Simulation summary

At the optB88-vdW level, TiVMoRu in F-43m shows an enthalpy of formation of -0.36 eV atom⁻¹.
At the HSE06+D3(BJ) level, MoTiS₂Te₂ in P3m1 shows a computed Eg of 0.18 eV.